{"compound": "tetragonal Al2 Co1 Cu1(110) surface", "space_group": "P4/mmm, #123", "system": "8.0 Å slab", "method": "DFT (PBEsol)", "mean distance to the nearest neighbour [Å]": 2.437, "distance between the film's outermost nuclei [Å]": 6.247, "shortest distance between two atoms [Å]": 2.352}
{"compound": "SnPt2Se6", "space_group": "C2/m", "system": "sheet, 1 layer", "method": "PBE+D3(BJ)", "mean distance to the nearest neighbour [Å]": 2.538, "height between the outermost atoms [Å]": 3.055, "lattice constant a [Å]": 3.749, "lattice constant b [Å]": 19.37}